Calculated properties

We ran MACE-MPA-0 (machine-learned potential) on a neutral vacancy on the palladium sublattice (V_Pd) (next to 8 Pd and 4 Sn) in tetragonal CrPd₆Sn (P4/mmm) (32-atom cell, from the pure elements) and found that its formation energy is 0.91 eV.

Experimentally, undoped SiC (2H, P63mc) has a band gap of 3.2 eV. We ran DFT-HSE06 on a lithium dopant on a silicon site (Li_Si) in 2H-SiC (1 in 36) (remark: doubtful: the moment doesn't fit the electron count, so bands are partly filled on this k-mesh) and found that its calculated widest gap near the Fermi level is 2.002 eV, its calculated gap between filled and empty levels is 0.000 eV, its net spin moment of the cell is 1.5 μB and its largest spin moment on one atom is 0.316 μB.

We ran DFT-HSE06 on the (112̄0) surface of trigonal ordered InP₀.₇₅As₀.₂₅ (P3m1) (6.3 Å film) and found that its ionization energy is 5.81 eV.

When Mo2VReTe8 (Imm2) is calculated with r2SCAN+rVV10, the lattice constant a is 3.534 Å, the lattice constant b is 28.28 Å, the lattice constant c is 6.136 Å, the density is 7.851 g/cm³, the mean distance to the nearest neighbour is 2.701 Å and the mean distance from Mo to its 6 nearest neighbours is 2.723 Å.

When the (101) surface of Nb3B2 (P4/mbm) (7.2 Å film) is calculated with BEEF-vdW, the density of states within about 0.2 eV of the Fermi level is 0.581 states/eV per atom.

When a chlorine dopant on a selenium site (Cl_Se) (site 2 of 2) in rhombohedral NaCrSe₂ (R3m) (1 in 14) is calculated with r2SCAN+rVV10 (remark: doubtful: it includes the strain energy of another functional's geometry), the substitution energy is -0.30 eV.

We ran DFT-PBEsol on the (110) surface of tetragonal TaNiAl₂ (P4/mmm) (4.0 Å film) and found that its density of states within about 0.2 eV of the Fermi level is 0.531 states/eV per atom.

When an antimony dopant on a tin site (Sb_Sn) in cubic Mg₃Au₄Sn (Im3̄m) (1 in 4) is calculated with HISS, the density of states within about 0.4 eV of the Fermi level is 0.225 states/eV per atom.

We ran TM on an arsenic dopant on an aluminum site (As_Al) (next to 1 N) in rhombohedral Al₈C₃N₄ (R3̄m) (1 in 24) and found that its density of states within about 0.4 eV of the Fermi level is 0.129 states/eV per atom.

When hexagonal Mg₂Rh (P6̄2m) is calculated with DFT-r2SCAN, the lattice constant a is 7.460 Å, the lattice constant c is 3.133 Å, the density is 5.000 g/cm³, the mean distance to the nearest neighbour is 2.694 Å and the shortest distance between two atoms is 2.612 Å.

When a sheet of orthorhombic GaSF (Pnnm) (4 layers) is calculated with DFT (LDA), the ionization energy is 8.59 eV.

When a neutral Cu-on-Rh antisite in RhCu7 (Fm-3m) (32-atom cell) is calculated with DFT-PBEsol, the density of states within about 0.4 eV of the Fermi level is 0.406 states/eV per atom.

When the (110) surface of zircon-type DyVO₄ (5.0 Å film) is calculated with DFT-r2SCAN, the surface energy is 0.81 J/m2.

We ran mBEEF on a neutral vacancy on the hafnium sublattice (V_Hf) in trigonal HfNbCSn (P3̄m1) (32-atom cell) and found that its density of states within about 0.4 eV of the Fermi level is 0.374 states/eV per atom.

When an antimony dopant on a selenium site (Sb_Se) (site 2 of 3) in monoclinic PdNb₂Se₆ (C2/m) (1 in 30) is calculated with HSE06+D3(BJ), the substitution energy is 1.79 eV.

We ran DFT-PBEsol on orthorhombic ordered LaPd₂In₀.₅Al₁.₅ (C222) and found that its density of states within about 0.4 eV of the Fermi level is 0.681 states/eV per atom.